DFT results

Compound, Symmetry, Theory, Result
Mn2SnBr6, C2/m, HSE, maximum absolute site-projected moment within Mn spheres 4.57 μB
Hf3TiRh2, P4/mmm, r²SCAN, mean Bader atomic volume of hafnium 16.4 Å3; mean Bader atomic volume of titanium 14.9 Å3; mean Bader atomic volume of rhodium 22.0 Å3
La₃Sc₄Ga₄, Immm, r²SCAN, G-modulus 27.9 GPa; elastic modulus (E) 72.2 GPa; Poisson's ratio ν 0.29; density 5.24 g/cc; bulk modulus −V(∂P/∂V) 57.0 GPa; universal anisotropy index A^U 1.8
Th2N2Te, I4/mmm, r²SCAN, mean net atomic charge of Th from Bader analysis 2.37 e; mean net atomic charge of N from Bader analysis -1.73 e; mean net atomic charge of Te from Bader analysis -1.28 e